Calculated properties

With DFT-HSE06, we obtain for CaSc2Hf3Co4Bi4Te2 (P3m1) a computed band gap of 0.2 eV.
Calculations on the (10-10) surface of CdTiO3 (R3c) with DFT-r2SCAN yield a surface energy per unit area of 1.2 J/m^2.
With DFT-r2SCAN, we obtain for ZrV2O7 (R-3) a bulk modulus B of 16 GPa. In the lab, ZrV2O7 (β) shows a bulk modulus of 20.8 GPa.
Calculations on Bi2NiO4 (P4/ncc, #130) with r2SCAN+U yield a computed band gap of 1.1 eV.
Calculations on Li2MgS2 (P-3m1, #164) (temperature: 300, grain: 20) with DFT-r2SCAN yield a lattice thermal conductivity along the c axis at 300 K (BTE, r2SCAN) of 6.40 W/(m·K).
Calculations on the (21-30) facet of C2K2Pd (P-3m1, #164) with DFT-r2SCAN yield a surface energy per unit area of 0.4 J/m^2.
Calculations on the (112) facet of MnB4 (manganese tetraboride) (P42/nmc, #137) with DFT-r2SCAN yield a surface energy per unit area of 0.5 J/m^2.
Calculations on AlB6Cr6Si2 (Cmmm, #65) with DFT-r2SCAN yield a ρ_calc of 5.70 g cm⁻³, a ΔE vs. competing phases of 26 meV per atom and a DOS(E_F) of 0.26 per eV per atom.